Simulation summary

compound  space group  functional  result
FeAu  P4/nmm  r2SCAN meta-GGA  volume 14.9 Å³/atom
Pb2Si2CGe3  Cm, no. 8  GGA-PBEsol  formation energy 0.44 eV/atom
ordered Sc0.5In0.5N  R-3m, no. 166  GGA-PBEsol  elastic constant C13 102.3 GPa; elastic constant C33 358.8 GPa; elastic constant C44 86.02 GPa; Poisson's ratio (Hill average) 0.263; longitudinal speed of sound in a polycrystal 7.230 km/s; transverse speed of sound in a polycrystal 4.099 km/s
Ir5Rh3  P4/mmm  r2SCAN meta-GGA  volume 14.0 Å³/atom